Simulation summary

With r2SCAN+rVV10, we obtain for CsTi3Pb2Bi3 (space group P-3m1) a bulk modulus K of 28 GPa.

Calculations on Nd2Si3O9 (space group P63/mcm) with DFT-r2SCAN yield a bulk modulus K of 129 GPa.